{"compound": "Cs2Na2PoTe", "space_group": "Imma", "method": "B1WC", "remark": "doubtful: it includes the strain energy of another functional's geometry", "energy of mixing from CsNaPo and CsNaTe in the P4/nmm structure [meV/atom]": 1.350}